Simulation summary

## calcium thioaluminate (space group R-3m, #166)
DFT-LDA results
enthalpy of formation: -1.5 eV per atom

## HgAl<sub>2</sub>Se<sub>2</sub> (space group R-3m, #166)
r²SCAN results
volume: 28 A^3/atom

## Ga<sub>2</sub>GeSe (space group I-42d, #122), pressure: 2 GPa
HSE results
remark: without LO-TO splitting
highest phonon wavenumber at q = 0 (without LO–TO splitting): 307 cm-1

## eta-Ti<sub>3</sub>N<sub>2</sub>, pressure: 15 GPa
r²SCAN results
volume: 10 A^3/atom

## Ba<sub>2</sub>ZnF<sub>6</sub> (space group P-3m1, #164)
mBEEF results
remark: doubtful
hole effective mass (harmonic mean over directions): 3.534 m_0

## Ga<sub>4</sub>NP<sub>2</sub>Sb (space group P3m1, #156), ε = +2% along [1-100], all other strain components zero
r²SCAN results
average distance from each atom to its closest neighbor: 2.248 Å
shortest N–X distance (X in the first shell): 1.949 Å
d<sub>max</sub> from N to its first coordination shell: 1.949 Å

## Ru<sub>7</sub>Rh (space group P-6m2, #187)
GGA-PBEsol results
volume: 13 A^3/atom

## AgAcPb2Se4 (space group #139), same cell size and shape as NaAcPb2Se4
r2SCAN+SOC results
calculated bandgap energy: 0.3 eV

## NbTa<sub>2</sub>VC<sub>2</sub> (space group Pm, #6)
GGA-PBEsol results
volume: 13 A^3/atom

## Ca2LaAl9 (space group R-3m)
HSE results
DOS within ~0.4 eV of E<sub>F</sub>: 0.377 states/eV per atom

## ordered Mg<sub>0.25</sub>Zn<sub>0.75</sub>S<sub>0.5</sub>Se<sub>0.5</sub> (space group Pm, #6)
DFT-LDA results
enthalpy of formation: -0.9 eV per atom

## ordered Mg<sub>0.25</sub>Hg<sub>0.75</sub>S<sub>0.5</sub>Se<sub>0.5</sub> (space group R3m, #160)
TASK results
DOS within ~0.2 eV of E<sub>F</sub>: 0.357 states/eV per atom

## Sn2Si3Se6 (space group C2)
r²SCAN results
volume: 24 A^3/atom

## LaIrGe (space group P-6m2, #187)
GGA-PBEsol results
volume: 22 A^3/atom

## Zn2Sn2GeO8 (space group C2)
r2SCAN+D3(BJ)-ATM results
remark: doubtful: it includes the strain energy of another functional's geometry
energy of mixing ΔE<sub>mix</sub> (reference states: Zn<sub>2</sub>Ge<sub>3</sub>O<sub>8</sub> and Zn<sub>2</sub>Sn<sub>3</sub>O<sub>8</sub>, both in space group C2/m): 17.17 meV atom⁻¹

## CsRb3Se2 (space group P-4m2)
r²SCAN results
remark: without LO-TO splitting
highest phonon wavenumber at q = 0 (without LO–TO splitting): 108 cm-1

## YHTe<sub>2</sub> (space group P2<sub>1</sub>/m, #11)
rVV10 results
enthalpy of formation: -0.8 eV per atom

## La<sub>7</sub>In (space group Fm-3m, #225), ε = +4.5% along [110], all other strain components zero
HSE results
calculated bandgap energy: 0.0 eV

## ordered Cd<sub>0.25</sub>Zn<sub>0.75</sub>Se<sub>0.5</sub>S<sub>0.25</sub>Te<sub>0.25</sub> (space group Cm, #8)
DFT-LDA results
CBM effective mass: 0.08 m_0

## ordered SrTe<sub>0.25</sub>Se<sub>0.75</sub> (space group Pmmm, #47)
MACE-MPA-0 (machine-learned potential) results
min. optical phonon freq. at Γ (imag. as negative): 59.24 cm-1

## Hg<sub>3</sub>Zn<sub>3</sub>S<sub>4</sub>Se<sub>2</sub> (space group P3m1, #156)
LDA (VWN) results
remark: doubtful: the gap is so narrow that the bands may be crossed or inverted
calculated lowest direct band-gap energy E<sub>dir</sub>: 0.050 eV

## Pt<sub>5</sub>In (space group C2/m, #12)
PET-MAD-S 1.6 (machine-learned potential) results
volume: 16 A^3/atom

## HfTiAl2 (space group P4/mmm)
SevenNet-0 (machine-learned potential) results
Voigt–Reuss–Hill shear modulus: 31.65 GPa
Young's modulus (Voigt–Reuss–Hill average): 86.90 GPa
elastic constant C<sub>11</sub>: 134.2 GPa
elastic constant C<sub>12</sub>: 97.72 GPa
elastic constant C<sub>13</sub>: 103.4 GPa
elastic constant C<sub>33</sub>: 152.1 GPa

## ZnGa<sub>4</sub>P<sub>4</sub>S (space group R3m, #160)
GGA-PBEsol results
min. optical phonon freq. at Γ (imag. as negative): 54.60 cm-1